First-principles data

According to PET-MAD-S 1.6 (machine-learned potential), Ca1 Zn4 (space group I4/mmm) (remark: doubtful: it relaxed to a cell whose proportions differ from the given one's by over 8%) has a volume of 18.4 Å³/atom.

According to HSE06, In1 N4 Sc1 Y2 (space group I4/mmm) (at 3 GPa) has a calculated Eg (direct) of 1.698 eV.